DFT results

Task: estimate the r²SCAN+rVV10 result for the band of the torsion of OH bonded to Si (mixed with the Si-O stretch of OH bonded to Hf and Si; one mode per cell) at the reacting site before the step Hf-O-H* + SiH3(NiPr2) → Hf-O-SiH3* + HNiPr2 (earlier: HfCl4 binds at O-H and loses Cl as HCl, then H2O replaces the grafted group's Cl with OH, releasing HCl (three times)) on hydroxylated α-cristobalite SiO2(101) (single silanols, 4.9 OH/nm²) (lateral cell size 1.6 nm²) (remark: not checked against measurements).
Answer: infrared intensity (per cell, field normal to the surface) 3.0 km/mol